| Compound | Symmetry | System | Functional | Remark | Result |
|---|---|---|---|---|---|
| AlF3 | - | recoiling Al atom, α-AlF3 structure, bonded to 6 F, 176-atom cell at 0 K, kicked about 3° off [11-20], 38° from pointing at a bonded neighbour, on a line that passes 0.2 Å from the Al atom 4.8 Å ahead, one trajectory after a recoil of 61.6 eV | HSE06 on r²SCAN geometries | not checked against measurements | potential energy over the perfect crystal's (at the trajectory's highest frame) 41.72 eV |
| penetration of atomic fluorine into the silicon-terminated (011) surface of IrSi | - | axes b < a < c, 1.3 F atoms/nm², from its most stable site up to 2.15 Å deep to that 2.15 to 4.3 Å deep | rev-vdW-DF2 + harmonic transition-state theory | not checked against measurements; a host atom moved far off its site; a whole plane shifted sideways, so it may depend on the slab's size | log10 of the rate constant in s⁻¹ (200 °C) 2.4; log10 of the rate constant in s⁻¹ (300 °C) 4.2; log10 of the rate constant in s⁻¹ (400 °C) 5.4 |
| copper (111) (clean starting surface, added chlorine coverage 6.1 nm⁻²) | - | recoil ejection of CuCl from the surface, kick along the outward normal to the group CuCl as a whole with ligands that it shared with its neighbours, which has 9 Cu-Cu and 2 Cl-Cu bonds to the surface and whose Cu lies 1.86 Å below the highest atom, 0.66 nm² cell at 0 K | PBEsol on r²SCAN geometries | the same calculation in r2SCAN missed its lab check on differences between elements' cohesive energies | frozen-atom removal energy (to take neutral CuCl far away with every atom frozen) 4.95 eV |
| 4H-carborundum | - | pair made of substitutional vanadium on the Si site and substitutional Be on the Si site, 4H polytype, charge -2, spin 1/2, on the hexagonal site of Si and the quasi-cubic site of Si, about Cs symmetry, nucleus: V with 4 C at 1.85 to 2.09 Å, part of the defect and with the most spin | HSE | transition-metal guests' couplings missed their lab check; the orbital term is left out, and may be large | isotropic ⁵¹V hyperfine coupling a -88.4 MHz; axial ⁵¹V hyperfine coupling b (A∥ = a + 2b) -93.6 MHz |
| molybdenum (100) (clean starting surface, added nitrogen coverage 1.3 nm⁻²) | - | recoil ejection of MoN from the surface, kick along the outward normal to the group MoN as a whole with ligands that it shared with its neighbours, which has 9 Mo-Mo and 4 N-Mo bonds to the surface and whose Mo lies 0.60 Å below the highest atom, 0.79 nm² cell at 0 K | r²SCAN+rVV10 on r²SCAN geometries | the same calculation in r2SCAN missed its lab check on differences between elements' cohesive energies; r2SCAN probably overstates the slab's magnetism | frozen-atom removal energy (to take neutral MoN far away with every atom frozen) 11.51 eV |
| adlayer of atomic N on Al/Cu-terminated θ-CuAl$_{2}$(101) | - | 1.41 nm² cell | RPBE//rev-vdW-DF2 | not checked against measurements; the surface itself rearranges | mean formation energy per adsorbate (0.7 per nm², against N2(g)) -0.67 eV; mean formation energy per adsorbate (4.3 per nm², against N2(g)) -0.50 eV; mean formation energy per adsorbate (6.4 per nm², against N2(g)) -0.50 eV |
| the gas-phase addition WO2Cl2 + HBr → WO(OH)BrCl2 | - | - | transition-state theory with Eckart tunneling on ωB97M-V//ωB97X-D3(BJ) | not checked against measurements; part of the path wasn't followed, so the barrier may be higher; may be far slower at low pressure | log10 of the reaction probability per collision (100 °C, high-pressure limit) -9.2; log10 of the reaction probability per collision (200 °C, high-pressure limit) -8.2; log10 of the reaction probability per collision (300 °C, high-pressure limit) -7.5; log10 of the reaction probability per collision (400 °C, high-pressure limit) -7.0 |
| polar orthorhombic (Pca21) HfO2 with Ba on 6.25% of the cation sites and compensating vacancies on 3.12% of the O sites | - | (111) film at +2% biaxial strain, one quasi-random Hf30Ba2O62 cell | r²SCAN+rVV10 | - | effective coordination number of Ba 7.3; mean bond length of Ba 2.638 Å; effective coordination number of Hf 6.4; mean bond length of Hf 2.128 Å; effective coordination number of O 3.2; mean bond length of O 2.131 Å |
| parallel-plate capacitor of wurtzite-type Al$_{0.67}$Sc$_{0.33}$N(0001) with both Mo(110) plates grounded | - | 8 cation planes thick, ordered alloy with zigzag chains of the rarer cation, bcc Mo strained to fit the film, single domain, with 1/3 F added for each outermost cation at its top interface, polarized toward the top interface, at the interface that the polarization points toward | r²SCAN+rVV10 | not checked against measurements | distance from the film's outermost cations to the electrode's first plane 2.99 Å; buckling of the electrode's first plane 0.46 Å; Bader charge of the nearer half of the electrode -0.54 e/nm²; mean Bader charge of the film's outermost F -0.82 e; mean Bader charge of the film's outermost N -2.22 e; greatest height of the film's F beyond its outermost cations 1.40 Å |
| HCO adsorbed on the Ir(111) surface with 1.2 preadsorbed EtCp ligands per nm² | - | 1.61 nm² cell | optB88-vdW//rev-vdW-DF2 | the same calculation in rev-vdW-DF2 missed its lab check on clean surfaces | formation energy (against CH4(g), H2O(g) and H2(g)) 1.16 eV |
| RhSi (rhodium monosilicide) | P2$_{1}$3 | cleavage along the (100) plane, B20 structure, cut between atomic planes 1.43 Å apart, with Rh and Si outermost on both sides | r²SCAN | - | rigid separation energy (at a rigid opening of 1.4 Å) 2.568 J/m²; rigid separation energy (at a rigid opening of 1.9 Å) 2.940 J/m²; rigid separation energy (at a rigid opening of 2.6 Å) 3.180 J/m²; rigid separation energy (at a rigid opening of 3.6 Å) 3.299 J/m²; rigid separation energy (rigidly separated, far apart) 3.344 J/m² |
| bare Rh(111) slab | - | O atom (in Cl2OW; bonded to W, and to Rh of the surface) of reacted WOCl4 (split into Cl2OW (on Rh) and 2 × Cl (on Rh)), coverage 1.01 per nm² | PBEsol ΔSCF on r²SCAN+rVV10 geometries | its lab check passed, but had no case like this; other products may be lower | core-level O 1s binding energy (from the Fermi level, calibrated to one measured line) 530.51 eV |